First-principles data

Formula	System	Method	Remark	Log10 of the rate constant of crossing the barrier in s⁻¹ (from the adsorbed state, 400 °C)
α-cristobalite SiO₂(101) surface with 4.9 single silanol groups/nm²	reaction O-AlCl(OH)* + H2O → O-Al(OH)2* + HCl (co-reactant's ligand exchange; following O-H* + AlCl3 → O-AlCl2* + HCl and then O-AlCl2* + H2O → O-AlCl(OH)* + HCl; the grafted Al is bonded to one O and one OH of the surface), simulation box cross-sectional area: 1.63 nm2	transition-state theory on HSE06-D3(BJ)//r2SCAN+rVV10	r2SCAN+rVV10 missed its lab check on barriers; a higher saddle may lie on the way; the products lie above the transition state	5.1